1. Ag₅BiTe₆ [C2/m]: TM D(E) averaged from about 0.4 eV below to about 0.4 eV above EF 0.526 states/eV per atom
2. CaBi₂S₄ [R3̄m]: vdW-DF2 cell volume per atom 28 Å3/atom